DFT results

V substituting for Ge in Ga2GeO5 [Pnnm] (1 in 4) was studied in HSE06 hybrid DFT, where its calculated gap between filled and empty levels equals 2.952 eV and its net spin moment of the cell equals 1 μB.
Within DFT (PBEsol), a neutral boron interstitial defect in TiRuO3 [R-3] (periodic cell with 40 atoms) is found to have a net spin moment of the cell of 1 μB and a largest spin moment on one atom of 0.375 μB.
The (10-11) surface plane of ilmenite-type NaMnCl3 (thickness t = 5.4 Å) was studied in DFT (PBEsol), where its surface energy equals 0.2 J/m².
YSeF [P21/m] was studied in HSE06 hybrid DFT, where its calculated widest gap near the Fermi level equals 3.056 eV and its calculated gap between filled and empty levels equals 3.056 eV.